DFT results

formula & symmetry & case & functional & remark & result \\
\hline
ScRuNiSi2 & I-4m2 & (100) surface, 11.5 Å film & LDA & doubtful: it includes the strain energy of another functional's geometry & surface energy 2.4 J/m² \\
monoclinic Al1 Ba2 Zn2 & C2/m, No. 12 & (010) facet, t_film = 9.9 Å & optB88-vdW & - & work function 1.6 eV \\
monoclinic Pb1 Ta7 W8 & C2/m, No. 12 & large pair separation & HSE06 & doubtful: it includes the strain energy of another functional's geometry & interaction energy of the pair (negative for attraction) -0.156 eV \\
HfAgZn & P-62m & (10-10) surface, 6.7 Å film & BEEF-vdW & - & work function 4.4 eV \\
monoclinic Hg4 Mg1 Te5 & Cm, No. 8 & substitutional In on the Hg site (site 3 of 4), 1 in every 12 substituted & HSE06 & - & calculated widest gap near the Fermi level 0.204 eV; calculated gap between filled and empty levels 0.000 eV \\
HgZn5S4Te2 & R3 & P substituting for S (site 1 of 2), 1 in 8 & PBEsol & - & substitution energy 1.8 eV \\
hexagonal Ba1 Ga1 Pd2 & P6₃/mmc, No. 194 & (112̄0) facet, t_film = 8.8 Å & PBEsol & - & surface energy 0.9 J/m² \\
monoclinic Mo1 S4 V1 & C2/m, No. 12 & - & rev-vdW-DF2 & - & volume 17 Å³ per atom \\
rhombohedral Co2 Se3 & R3̄c, No. 167 & (0001) facet, t_film = 5.2 Å & LDA & - & net magnetic moment 0.1 μB per atom \\
tetragonal Co1 Ga1 Nb1 Rh1 & I4̄m2, No. 119 & substitutional Sn on the Ga site, 20% Sn doping & AM05 & - & density of states within about 0.4 eV of the Fermi level 0.660 states/eV per atom \\
tetragonal F4 K2 Pd1 & P4/mmm, No. 123 & substitutional Cl on the F site, 1 in every 16 substituted & HSE06 & - & calculated widest gap near the Fermi level 3.558 eV; calculated gap between filled and empty levels 3.558 eV \\
tetragonal Ge1 La1 Ta1 & P4/nmm, No. 129 & (100) facet, t_film = 10.1 Å & HSEsol & - & work function 3.3 eV \\
BaFe2Si2 & I4/mmm & (101) surface, 15.2 Å film & PBEsol+DMFT & - & largest lasting moment of a d shell in the paramagnet 1.671 μB; largest instantaneous moment of a d shell 2.184 μB \\
rhombohedral O3 Te1 & R3̄c, No. 167 & substitutional Ca on the Te site, 1 in every 8 substituted & r2SCAN & - & lattice constant a 4.956 Å; lattice constant c 13.45 Å; mean distance from the doped site to its 6 nearest neighbours 2.236 Å; change in volume per atom 3.312 % \\
NbVO5 & Pnma & - & r2SCAN+rVV10 & - & formation energy -2.7 eV per atom \\
cubic Ag1 Mg1 P1 & F4̄3m, No. 216 & - & r2SCAN0 & - & calculated widest gap near the Fermi level 1.736 eV; calculated gap between filled and empty levels 1.736 eV \\
In1 Pd4 Sb3 & - & (010)-oriented film, roughly 11 angstroms thick, using the ordered phase's crystallographic axes & PBEsol & - & lattice constant a 4.062 Å; lattice constant b 7.023 Å; mean distance to the nearest neighbour 2.651 Å \\
orthorhombic As1 Cu1 Se2 & Pna2₁, No. 33 & (100) facet, t_film = 11.4 Å & PBEsol & - & electron affinity 4.5 eV \\
hexagonal Au1 Hf1 Zn4 & P6/mmm, No. 191 & neutral Au-on-Hf antisite defect, 36 atoms per supercell & r2SCAN & - & mean outward shift of the defect site's first shell of neighbours -0.025 Å; largest shift of a host atom 0.077 Å \\
tetragonal Al1 Nb5 W4 & P4/mmm, No. 123 & (101) facet, t_film = 9.5 Å & r2SCAN & - & work function 3.9 eV \\
monoclinic Hf1 S6 Sn1 V1 & Cm, No. 8 & freestanding sheet, layer number N = 1 & rVV10 & - & largest spin moment on one atom 0.967 μB \\
tetragonal Au2 O8 Sr5 & I4/mmm, No. 139 & - & LDA & doubtful: it includes the strain energy of another functional's geometry & formation energy -2.4 eV per atom \\
orthorhombic Co4 Ga6 Sc1 Ti1 & Amm2, No. 38 & - & PBEsol & - & formation energy -0.4 eV per atom \\
Bi2CN17 & P1 & middle pair & DD-r2SCANH & - & calculated widest gap near the Fermi level 2.533 eV; calculated gap between filled and empty levels 2.533 eV; net spin moment of the cell 2 μB; largest spin moment on one atom 0.412 μB \\